Crystal, Symmetry, Case, Functional, Remark, Result
trigonal ordered In₀.₃₇₅Ga₀.₆₂₅Sb, "P3m1, #156", -, r2SCAN meta-GGA, -, lattice constant a 4.434 Å; lattice constant c 29.36 Å
orthorhombic ordered WS₁.₅Se₀.₅, "Imm2, #44", -, DD-PBE0, -, calculated widest gap near the Fermi level 1.268 eV; calculated gap between filled and empty levels 1.268 eV
monoclinic ordered Ga₀.₅Al₀.₅Cl₂, "P2₁/c, #14", "point defect Se_Cl (site 2 of 4), site fraction 1/16", mBJ, -, net spin moment of the cell 1 μB; largest spin moment on one atom 0.409 μB
rhombohedral CrAlF₆(112̄0) slab, "R3̄, #148", 5.0 Å slab, PBEsol+DMFT, -, largest lasting moment of a d shell in the paramagnet 2.926 μB; largest instantaneous moment of a d shell 3.006 μB
tetragonal HfNb₂Si₂(100) slab, "P4/mbm, #127", 10.2 Å slab, HSE06 hybrid DFT, -, density of states within about 0.2 eV of the Fermi level 0.571 states/eV per atom
rhombohedral KLuO₂(112̄0) slab, "R3̄m, #166", 5.0 Å slab, GAM, -, ionization energy 3.46 eV
monoclinic Sr₂UCu₂S₅(010) slab, "C2/m, #12", 3.9 Å slab, GGA-PBEsol, -, ionization energy 3.56 eV
tetragonal Ca₃Al₂O₆, "I4/mmm, #139", "point defect Se_O (next to 1 Al), site fraction 1/30", r2SCAN meta-GGA, -, lattice constant a 3.672 Å; lattice constant c 19.30 Å; mean distance from the doped site to its nearest neighbour 2.297 Å; change in volume per atom 3.159 %
tetragonal Ba₂YFe₃O₈, "P4/mmm, #123", "point defect F_O (site 3 of 3), dopant: F, 6.25%", r2SCAN meta-GGA, not the ground state, density of states within about 0.4 eV of the Fermi level 0.226 states/eV per atom; spin polarisation near the Fermi level -82.45 %; net spin moment of the cell 27.84 μB; largest spin moment on one atom 3.791 μB
W3Rh5, Amm2, "neutral Rh vacancy (site 2 of 3), 32-atom cell", r2SCAN meta-GGA, -, mean outward shift of the defect site's first shell of neighbours -0.035 Å; largest shift of a host atom 0.094 Å
orthorhombic HfVO₄(100) slab, "Pmmm, #47", 7.7 Å slab, HSE06 hybrid DFT, -, ionization energy 5.57 eV
tetragonal ordered GeTe₀.₅Se₀.₅, "P4/mmm, #123", -, DFT-LDA, -, volume 23.0 Å³ per atom